Computed values

At the r²SCAN level, Ga3La2Ge (space group Pmm2, no. 25) shows an optical absorption per unit volume of a small spherical particle in water between 400 and 700 nm of 14 μm²/μm³ and an optical absorption per unit volume of a small spherical particle in water between 700 and 1350 nm of 3.6 μm²/μm³.

According to r²SCAN, Cu3Y2Si (space group Fmmm, no. 69) has an interband contribution to ε_2 at 3 eV of 6.7 and an interband contribution to ε_2 at 5 eV of 8.0.

At the r²SCAN level, ZrSc3 (space group Pmm2, no. 25) shows a density of states at the Fermi level of 1.18 per eV per atom.

At the r²SCAN level, SnGaCu6 (space group Pmm2, no. 25) shows an interband contribution to ε_2 at 3 eV of 15 and an interband contribution to ε_2 at 5 eV of 6.8.

At the r2SCAN+U level, PuCs2I2Br4 (space group C2/m, no. 12) shows a mean Bader atomic volume of cesium of 41.9 Å^3, a mean Bader atomic volume of plutonium of 19.6 Å^3, a mean Bader atomic volume of iodine of 52.2 Å^3 and a mean Bader atomic volume of bromine of 42.6 Å^3.

At the r²SCAN level, Mg2ScS3 (space group P-3m1) shows a Sc 3d orbital occupancy per atom of 1.9, a S 3p orbital occupancy per atom of 5.2 and a band center ε_3p − E_F of occupied S states of -5.43 eV.

According to r²SCAN, Ta2S3 (space group P21/m, no. 11) has a DOS(E_F) (with SOC) of 0.43 per eV per atom and an E_coh with spin-orbit coupling of 5.91 eV atom⁻¹.

At the r²SCAN level, osmium-189 Mössbauer spectra of OsCaBaO6 (space group P312, no. 149) shows an Os IS (vs. 189Ir source) of -2.80 mm/s.

According to r2SCAN+U+rVV10 shifted to the HSE06 gap, CrF5 (space group C2/c, no. 15) has a c-axis refractive index at 589 nm of 1.82, a refractive index at 589 nm for light polarized along b of 2.07 and a RI (589 nm, ⊥ bc plane) of 2.15.

At the r²SCAN level, Ti8C2N (space group C2/m, no. 12) shows a calculated bandgap energy of 0.0 eV.

According to r2SCAN+rVV10, Rb3YPu2Te6 (space group C2/m) has a net magnetization of 0.0 μB/atom.

According to r²SCAN, ZnBiCa2O5 (space group Cmc21, no. 36) has a splitting between the top valence band and the next same-spin band of 0.00 eV.